First-principles data

WMoSi4 (P21/m), (010) surface, 4.5 Å film by rSCAN => DOS near E$_{F}$ (about ±0.2 eV) 0.548 states/eV per atom